{"formula": "Hf2Pd2InBi", "sg": "I-42d", "xc": "r2SCAN shifted to the HSE06 gap with spin–orbit coupling", "theoretical absorption onset relative to the band gap [eV]": 0.51, "direct absorption edge (α = 10 μm⁻¹) [eV]": 1.33, "optical absorption coefficient for vertical transitions at a wavelength of 589 nm [per μm]": 48, "photovoltaic efficiency limit of a 0.5 μm film from direct optical transitions [%]": 9.0}
{"formula": "Ba₆AsP₂S", "sg": "P2₁/c, #14", "xc": "r2SCAN+rVV10", "occupation n_3p per P atom": 4.9, "DOS-weighted average of E − E_F over occupied P 3p states [eV]": -1.87, "occupation n_3p per S atom": 5.5, "DOS-weighted average of E − E_F over occupied S 3p states [eV]": -3.77}
{"formula": "LaNi₃Cu₉ intermetallic", "sg": "C2/m, #12", "xc": "r²SCAN", "shortest Cu–Cu bond length [angstrom]": 2.40, "shortest Ni–Cu bond length [angstrom]": 2.40, "shortest La–Cu bond length [angstrom]": 2.98}
{"formula": "Ta₄InSiC₂", "sg": "P-6m2, #187", "xc": "r²SCAN", "absorption cross section per particle volume (C_abs/V) for a small sphere immersed in water, 400 to 700 nm [μm²/μm³]": 13, "absorption cross section per particle volume (C_abs/V) for a small sphere immersed in water, 700 to 1350 nm [μm²/μm³]": 4.9}
{"formula": "VPd₃Pt₂ intermetallic", "sg": "Cmmm, #65", "xc": "r²SCAN", "ρλ along the worst axis [×10⁻¹⁶ Ω m²]": 14.9, "spin polarization of the current [%]": 0.0}
{"formula": "Cs₂SrFeBr₆ (cesium strontium iron bromide)", "sg": "C2/m, #12", "xc": "r2SCAN+U+rVV10 shifted to the HSE06 gap", "zero-frequency electronic refractive index": 1.77, "high-frequency dielectric constant": 3.15, "refractive index at 589 nm": 1.81, "Δn (long-wavelength limit)": 0.025, "birefringence at 589 nm": 0.028, "ν_d": 31}
{"formula": "SrSn(IO3)6", "sg": "R-3", "xc": "r²SCAN", "Bader partial charge averaged over Sr sites [e]": 1.73, "Bader partial charge averaged over Sn sites [e]": 2.65, "Bader partial charge averaged over I sites [e]": 2.70, "Bader partial charge averaged over O sites [e]": -1.14}
{"formula": "C₁₀H₁₄Cl₂MnN₂O₂", "sg": "P-1, #2", "xc": "r2SCAN+rVV10", "pressure derivative of the band gap [meV/GPa]": -135, "theoretical band gap volume deformation potential [eV]": 2.51, "theoretical a_V (lowest direct gap) [eV]": 2.51, "logarithmic derivative of the magnetic moment with respect to volume": 0.00, "bulk modulus under hydrostatic loading [GPa]": 18.6}